DFT results

r2SCAN predicts that the (100) FeNi2Rh surface (P4/mmm) (FeNi-terminated, with NiRh beneath) has a work function of 4.59 eV.

r2SCAN predicts that the (0001) β-calcium nitride surface (N-terminated, with 3 Ca beneath) has a work function of 2.57 eV.

r²SCAN with HSE06 band edges gives antisite lithium on the niobium sublattice (LiNb) in Li4Ta3NbO12 (R3) (remark: further charges may be stable) a transition level above valence band (+1/0) of 1.72 eV, a transition level below conduction band (+1/0) of 3.47 eV, a transition level above valence band (0/-4) of 1.92 eV and a transition level below conduction band (0/-4) of 3.26 eV.

r2SCAN gives the (11-20) surface of Ba3Y(BO3)3 (R-3) (ending in BaO over Ba) a filled surface states above valence top of 0.45 eV and a tensile surface stress averaged over directions of 0.8 N/m.

HSE06 predicts that a random alloy of Ca0.25Sr0.75V4O9 (P4/n) has a theoretical band gap of 3.99 eV.

r²SCAN+U predicts that the (11-20) paraelectric hexagonal YMO surface (P6_3/mmc) (YMnO3-terminated, with YMnO3 beneath) has a tensile surface stress averaged over directions of -0.3 N/m.

r2SCAN predicts that the (10-11) C14 SrMg2 surface (P6_3/mmc) (terminated by 2 Mg, with Mg beneath) has a work function of 3.46 eV.

HSE06 predicts that the (001) TeSO5 surface (P-1) (terminated by O (out of SO), with O, O, S (out of SO) and O beneath, from the bulk band edges) has an electron affinity of 4.71 eV.

r2SCAN predicts that a dilute Ca solute in η2-CuAl (remark: it replaces Al; with a chemical potential of -0.26 eV for the replaced atom) has a heat of solution from its element of 0.62 eV.

PBE0 gives interstitial F next to interstitial H in InGaZnO4 (P2/m) (an ordered alloy) (remark: F_i–H_i(+2) is lower with its parts further apart; the host may rearrange around F_i–H_i(+2)) a transition level above valence band (+2/+1) of 0.42 eV.

DD-RSH-CAM predicts that a lithium atom occupying a magnesium lattice site (LiMg) in MgSeO4 (magnesium selenate) (Cmcm) (remark: further charges may be stable) has a transition level above valence band (0/-1) of 2.82 eV and a transition level below conduction band (0/-1) of 5.24 eV.

r2SCAN predicts that a (11-20)-oriented surface of K2Pb(OH)6 (potassium hexahydroxoplumbate(IV)) (R-3) (terminated by half a plane of H, with O, half a plane of H and O beneath, from the bulk band edges) has an electron affinity of 3.96 eV.

r2SCAN gives the (130) Zr3PbO surface (Cmcm) (Pb-terminated, with 3 Zr beneath) a work function of 3.73 eV.

r²SCAN with HSE06 band edges predicts that a phosphorus atom occupying a silicon lattice site (PSi) in alpha-silicon nitride (6c position, (x, y, z) = (0.09, 0.83, 0.29)) (remark: further charges may be stable) has an emission width at 300 K (hole capture at charge -1) of 0.93 eV.

r2SCAN gives the (10-10) SrNbVO6 surface (P3) (terminated by half a plane of SrO2, with V beneath, from the bulk band edges) an electron affinity of 3.76 eV.

r2SCAN predicts that a random alloy of Sc0.75Y0.25AlO3 (Pnma) has an energy of formation of -3.57 eV/atom.

HSE06 predicts that the (01-12) SrZr4(AsO4)6 surface (R-3) (As-terminated, with O beneath, from the bulk band edges) has an ionization energy of 8.46 eV.

r²SCAN+rVV10 predicts that the (100) Sr3BiP surface (Pnma) (terminated by 2 Sr, with Bi beneath) has a surface energy of 0.66 J/m2.

r2SCAN gives a random alloy of Sr3V1.5P0.5O8 (R-3m) a mean nearest neighbour distances (V–O) of 1.71 Å and a mean nearest neighbour distances (P–O) of 1.55 Å.

r²SCAN with HSE06 band edges predicts that a fluorine atom occupying a selenium lattice site (FSe) in Zn4Se3S (P-43m) has a transition level above valence band (+1/-1) of 2.01 eV and a transition level below conduction band (+1/-1) of 0.57 eV.

r²SCAN+rVV10 with HSE06 band edges predicts that a lithium atom occupying a calcium lattice site (LiCa) in BaCaZnP2 (Cmc2_1) has a transition level above valence band (0/-1) of 0.03 eV and a transition level below conduction band (0/-1) of 1.17 eV.

r2SCAN predicts that the (010) KGeON surface (Pca2_1) (K-terminated, with O beneath) has a tensile surface stress averaged over directions of 0.9 N/m.

r2SCAN gives La2NiIrO6 (P21/c) a site moments (Ni) of 1.62 μB and a site moments (Ir) of 0.50 μB.

r2SCAN predicts that the (20-1) Sc5Zr4N10 surface (C2/m) (N-terminated, with Sc3Zr2N3 beneath and, on the other side, Sc2Zr2N5-terminated, with N beneath) has a mean surface energy of 1.35 J/m² and a mean tensile surface stress averaged over directions of 3.1 N/m.

r2SCAN gives Yb2Cr2C3 (C2/m) an energy of formation of -0.25 eV/atom.

r²SCAN+rVV10 predicts that the (100) Cs2MgCl4 surface (Pnma) (Cs-terminated, with 2 Cl, Cl, Mg and Cs beneath) has a filled surface states above valence top of 0.72 eV and a tensile surface stress averaged over directions of 0.0 N/m.

r²SCAN+rVV10 predicts that the (010) Ag2HgSnTe2Se2 surface (Fmm2) (terminated by half a plane of Ag2Te2, with HgSnSe2 beneath) has a surface energy of 0.46 J/m2.

r2SCAN predicts that a beryllium atom occupying an indium lattice site paired with an interstitial hydrogen atom (Be_{In}–H_{i}) in ZB indium(III) phosphide has a binding energy (positive if they attract) (Be_In(-1) + H_i(+1) → Be_In–H_i(0)) of 0.85 eV.

r2SCAN gives the (10-11) surface of MgRu2O6 (P321) (ending in O (out of RuO3) over Ru and, on the other side, ending in RuO2 (out of RuO3) over 3 O) a mean surface energy of 1.45 J/m² and a mean tensile surface stress averaged over directions of -1.2 N/m.

r²SCAN+U gives the (100) TiTaO4 surface (I4_1md) (O-terminated, with TiTaO2 beneath, from the bulk band edges) an electron affinity of 4.12 eV.

r²SCAN+rVV10 gives the (11-20) WZ indium(III) arsenide surface (InAs-terminated, with InAs beneath, from the bulk band edges) an electron affinity of 4.81 eV. In the lab, InAs (F-43m) shows an electron affinity of 4.9 eV (300 K).

r²SCAN with HSE06 band edges gives an aluminum atom occupying a hafnium lattice site (AlHf) in Cu2HfSe3 (C2/m) (in the growth regime where the defect forms most readily) (remark: further charges may be stable) a formation energy with Fermi level in mid gap of 0.77 eV.